MACE-MPA-0 (machine-learned potential) predicts that a 2D slab of S8Sn2TiZr has an energy of mixing from ZrSnS4 and TiSnS4 as such sheets of 1.733 meV/atom.